{"compound": "ZrTi2Co4Sn", "space_group": "I4/mmm", "method": "r2SCAN", "volume per atom [Å3/atom]": 14}
{"compound": "K2Na2WO5", "space_group": "C2/m", "method": "r2SCAN+rVV10", "net magnetic moment μ [μ_B/atom]": 0.0}
{"compound": "AgCuI2", "space_group": "P-42m", "method": "r2SCAN+rVV10", "E_f [eV per atom]": -0.2}
{"compound": "SrMnBr4", "space_group": "P2/m", "method": "PBEsol+DMFT at 600 K, paramagnetic", "maximum instantaneous local moment along a single axis (DMFT) [μ_B]": 4.88, "largest PM-state long-lived site magnetic moment along one axis calculated with DMFT [μ_B]": 4.9, "PM-phase electronic gap within DMFT [eV]": 4.1}